Computed values

Cu₂GaO₄Sc (space group P3̄m1) was studied in MACE-MPA-0 (machine-learned potential) (remark: without LO-TO splitting), where its ω_max(Γ) equals 680 1/cm.
Within Tersoff (force field), ordered Ge₀.₇₅Si₀.₂₅ (space group P6₃mc) (remark: without LO-TO splitting) is found to have an ω_max(Γ) of 427 1/cm.
HgO (space group P3221) (+0.75% uniaxial strain along [1-100]) was studied in PBE+D3(BJ) (remark: without LO-TO splitting), where its ω_max(Γ) equals 552 1/cm.
GaLi (space group Fd3̄m) was studied in DFT-PBE (remark: without LO-TO splitting), where its ω_max(Γ) equals 343 1/cm.